r2SCAN meta-GGA gives TaMn2 (space group P63/mmc) a CIELAB chroma C*ab of 3, a CIE L* of 81, a redness (a*) of -1, a b* color value (+ yellow, − blue) of 3, a minimum principal-axis plasma energy ħω_p,min of 1.61 eV and a second-highest principal plasma energy divided by the highest of 0.85. r2SCAN meta-GGA gives Na5Cd12In12 (space group I-43m) a CIELAB chroma C*ab of 2, a CIE L* of 90, a b* color value (+ yellow, − blue) of -2, a minimum principal-axis plasma energy ħω_p,min of 3.25 eV, a solar absorptance of a flat surface of 23 % and a light transmittance τv of a layer of thickness 10 nm under daylight illumination of 14 %. r2SCAN meta-GGA gives trigonal MgIr2O6 (space group P321) a CIELAB chroma C*ab of 6, a CIE L* of 59, a redness (a*) of 6, a b* color value (+ yellow, − blue) of 0.0, a minimum principal-axis plasma energy ħω_p,min of 0.78 eV and a second-highest principal plasma energy divided by the highest of 0.91. r2SCAN meta-GGA predicts that Hf4CN3 (space group R-3m) has a CIELAB chroma C*ab of 6, a CIE L* of 70, a redness (a*) of 1, a b* color value (+ yellow, − blue) of 6, a minimum principal-axis plasma energy ħω_p,min of 4.14 eV and a second-highest principal plasma energy divided by the highest of 0.84. r2SCAN meta-GGA gives trigonal Mg2TiH6 (space group P-3m1) a CIELAB chroma C*ab of 11, a CIE L* of 60, a redness (a*) of 6, a b* color value (+ yellow, − blue) of 9, a minimum principal-axis plasma energy ħω_p,min of 0.19 eV and a second-highest principal plasma energy divided by the highest of 0.86. r2SCAN meta-GGA gives cubic La4Os6O19 (space group I23) a CIELAB chroma C*ab of 13, a CIE L* of 49, a redness (a*) of 2, a b* color value (+ yellow, − blue) of -13, a solar absorptance of a flat surface of 76 % and a light transmittance τv of a layer of thickness 10 nm under daylight illumination of 83 %. r2SCAN+rVV10 gives orthorhombic TiSCl (space group Pmmn) a CIELAB chroma C*ab of 10, a CIE L* of 51, a redness (a*) of -7, a b* color value (+ yellow, − blue) of -7, a minimum principal-axis plasma energy ħω_p,min of 0.26 eV and a second-highest principal plasma energy divided by the highest of 0.40. r2SCAN meta-GGA gives hexagonal Ti2Nb3W5Si8N22 (space group P-6m2) a CIELAB chroma C*ab of 1, a CIE L* of 61, a redness (a*) of 1, a b* color value (+ yellow, − blue) of 1, a minimum principal-axis plasma energy ħω_p,min of 0.00 eV and a spectral reflectance at 555 nm of 29 %. r2SCAN meta-GGA gives beta-USi2 (space group P6/mmm) a CIELAB chroma C*ab of 3, a CIE L* of 78, a redness (a*) of 1, a b* color value (+ yellow, − blue) of 3, a minimum principal-axis plasma energy ħω_p,min of 2.70 eV and a second-highest principal plasma energy divided by the highest of 0.53. r2SCAN meta-GGA gives orthorhombic NaAl4W3Re4O27 (space group Pmc21) (wavelength: 633, thickness: 10) a CIELAB chroma C*ab of 42, a solar absorptance of a flat surface of 48 %, a light transmittance τv of a layer of thickness 10 nm under daylight illumination of 96 %, a width of the energy window where the principal components of Re ε differ in sign of 0.88 eV, a polarization-dependent reflectance difference (633 nm) of 62 points and an average 400–700 nm optical absorption per particle volume for a small spherical nanoparticle in water of 10.9 μm² per μm³. r2SCAN meta-GGA predicts that cubic CaCu6O8 (space group Fm-3m) has a CIELAB chroma C*ab of 15, a CIE L* of 53, a redness (a*) of 10, a b* color value (+ yellow, − blue) of -11, a minimum principal-axis plasma energy ħω_p,min of 1.16 eV and a second-highest principal plasma energy divided by the highest of 0.74.